Crystal & Symmetry & Case & Theory & Result \\
\hline
Zn17RhW18N36 & C2/m, monoclinic & - & r2SCAN meta-GGA & modulus of rigidity (G) 112 GPa; E-modulus 297 GPa \\
BaGa2B2O7 & Cmcm, orthorhombic & (100) facet & r2SCAN meta-GGA & surface formation energy 1.06 J m-2 \\